DFT results

Within r2SCAN, rhombohedral DyScP2 (R-3m) is found to have an average volume per atom of 21 A^3/atom.
tetragonal In3Zr4SnTe4 (P-4m2) was studied in r2SCAN, where its average volume per atom equals 24 A^3/atom.
Within r2SCAN, monoclinic Ta3N (C2/c) is found to have an average volume per atom of 15 A^3/atom.
Within r2SCAN, orthorhombic Pt4InSn (Amm2) is found to have an average volume per atom of 17 A^3/atom.
orthorhombic Ti5Re2B6 (Cmmm) was studied in r2SCAN, where its average volume per atom equals 11 A^3/atom.
orthorhombic Sr2Cd2SbAsF2 (Pmma) was studied in r2SCAN+rVV10, where its average volume per atom equals 22 A^3/atom.
Within r2SCAN, rhombohedral Ti2AlN (R-3m) is found to have an average volume per atom of 13 A^3/atom.
Within r2SCAN, rhombohedral LiTa4ON2 (R-3m) (non-spin-polarized) is found to have an average volume per atom of 13 A^3/atom.
Within r2SCAN, tetragonal Zn2GaTaN4 (I-42m) is found to have an average volume per atom of 12 A^3/atom.
orthorhombic V3WB2 (Amm2) was studied in r2SCAN, where its average volume per atom equals 11 A^3/atom.
hexagonal W4Mn3Fe5 (P-6m2) was studied in r2SCAN, where its average volume per atom equals 13 A^3/atom.
Within r2SCAN, hexagonal YMgIr (P-62m) is found to have an average volume per atom of 20 A^3/atom.
Within r2SCAN, cubic Mo2Ni3P (Fd-3m) is found to have an average volume per atom of 13 A^3/atom.
Zr6In2N (Fm-3m) was studied in r2SCAN, where its average volume per atom equals 20 A^3/atom.
Within r2SCAN, monoclinic TlInO2(OH)2 (Pm) is found to have an average volume per atom of 11 A^3/atom.
monoclinic Ta3C (C2/m) was studied in r2SCAN, where its average volume per atom equals 15 A^3/atom.
Within r2SCAN, tetragonal Zr3P (P42/n) is found to have an average volume per atom of 20 A^3/atom.
Within r2SCAN, orthorhombic Ca2Pt5Be4 (Fmmm) is found to have an average volume per atom of 16 A^3/atom.
Within r2SCAN, monoclinic Zn4BeSi2O8(O2) (P21) is found to have an average volume per atom of 11 A^3/atom.
tetragonal Mn2FeCoNi2 (P4mm) was studied in r2SCAN, where its average volume per atom equals 12 A^3/atom.
Within r2SCAN, monoclinic TaW4 (C2/m) is found to have an average volume per atom of 16 A^3/atom.
trigonal BaCuSi2BS7 (P31) was studied in r2SCAN, where its average volume per atom equals 20 A^3/atom.
rhombohedral Pr3Ir7Ga2 (R-3m) was studied in r2SCAN, where its average volume per atom equals 18 A^3/atom.
Within r2SCAN, monoclinic ordered TlCuZr0.5Ti0.5Te3 (C2/m) is found to have an average volume per atom of 28 A^3/atom.